First-principles data

* Hf2Zr2C3N in R3m: PET-MAD-S 1.6 (machine-learned potential) lowest optical phonon at the zone centre (negative if imaginary) 86.60 cm⁻¹
* ordered Hf0.5Zr0.5Cl4 in P2, +2% biaxial (100) strain at constant perpendicular cell length: LDA (remark: doubtful) hole mass (harmonic mean over directions) 2.101 m_e
* NaNbSe2 in P63/mmc: PBE elastic constant C33 100.2 GPa, elastic constant C44 32.32 GPa
* NaZnBO3 in C2/c: PBEsol mean electron mass 0.45 m_e
* Ru2Al9 in P21/c, 1.5 GPa: PBE lattice constant a 6.304 Å, lattice constant b 6.498 Å, lattice constant c 8.778 Å, density 4.133 g/cm³, mean distance to the nearest neighbour 2.514 Å, shortest distance from Ru to its first shell of neighbours 2.465 Å
* HfTaN2 in P-6m2: PET-OMAD-S (machine-learned potential) volume 10.9 Å³/atom
* VSnSe2S2 in P3m1: LDA net moment 0.17 μB/atom
* Ca2H3PO6 in P-62m, uniaxial strain ε = +1.2% along [0001]: r²SCAN mean transverse strain -0.196 %